First-principles data

Task: estimate the AM05 result for tetragonal Ba2SrNBi (P4/mmm, No. 123).
Answer: calculated bandgap 0.0 eV